First-principles data

Within r2SCAN, Ca6PtO8 [Fm-3m] is found to have a number of 5d electrons per platinum atom in filled states of 7.7, a centre of gravity of the occupied Pt 5d states with respect to the top of the valence band of -3.32 eV, a number of 2p electrons per oxygen atom in filled states of 5.3 and a centre of gravity of the occupied O 2p states with respect to the top of the valence band of -2.35 eV.